Simulation summary

Ta2VC3 [I4/mmm]; PBE; elastic stiffness c33 633.5 GPa; elastic stiffness c44 168.2 GPa
HfZrN2 [P-6m2]; PBEsol; elastic stiffness c33 564.7 GPa; elastic stiffness c44 138.2 GPa; Hill-averaged Poisson ratio 0.242; isotropic aggregate VP 6.867 km/s; shear sound speed (polycrystalline) 4.005 km/s; elastic Debye temperature θD 584.8 K
Fe2Li2PAs [No. 99]; PBEsol; elastic stiffness c33 115.7 GPa; elastic stiffness c44 32.41 GPa
ZnNiNb3 [No. 107]; PBE; elastic stiffness c33 250.3 GPa; elastic stiffness c44 49.24 GPa
KRbGeF6 [No. 156]; PBE (remark: doubtful); elastic stiffness c33 2.30 GPa; elastic stiffness c44 4.76 GPa; Hill-averaged Poisson ratio 0.035; isotropic aggregate VP 1.998 km/s; shear sound speed (polycrystalline) 1.387 km/s; elastic Debye temperature θD 177.0 K
GaInZnTe4 [No. 82]; PBEsol; elastic stiffness c33 45.97 GPa; elastic stiffness c44 22.47 GPa; maximum phonon frequency at Γ (simulation cell) 207.9 cm^-1; E_mix (ref. ZnIn2Te4 and ZnGa2Te4, both I-4) 1.405 meV per atom; Hill-averaged Poisson ratio 0.260; isotropic aggregate VP 3.148 km/s
LaSiGeTaO8 [I-4m2]; PBE; elastic stiffness c33 436.9 GPa; elastic stiffness c44 13.89 GPa; maximum phonon frequency at Γ (simulation cell) 851.3 cm^-1; Hill-averaged Poisson ratio 0.383
MoWTaP3 [No. 156]; PBEsol; elastic stiffness c33 490.3 GPa; elastic stiffness c44 199.9 GPa
SnCuAg [No. 139]; r2SCAN; elastic stiffness c33 140.5 GPa; elastic stiffness c44 9.21 GPa; Hill-averaged Poisson ratio 0.396; isotropic aggregate VP 3.390 km/s; shear sound speed (polycrystalline) 1.408 km/s; elastic Debye temperature θD 179.6 K
InScYN3 [No. 156]; PBE; elastic stiffness c33 324.9 GPa; elastic stiffness c44 78.40 GPa; Hill-averaged Poisson ratio 0.263; isotropic aggregate VP 6.940 km/s; shear sound speed (polycrystalline) 3.936 km/s; elastic Debye temperature θD 552.9 K
Ti2HfN3 [No. 164]; PBE; elastic stiffness c33 459.2 GPa; elastic stiffness c44 191.0 GPa; Hill-averaged Poisson ratio 0.232; isotropic aggregate VP 7.606 km/s; shear sound speed (polycrystalline) 4.495 km/s; elastic Debye temperature θD 680.5 K
Mo3TaN4 [No. 187]; PBEsol; elastic stiffness c33 799.8 GPa; elastic stiffness c44 256.9 GPa; Hill-averaged Poisson ratio 0.235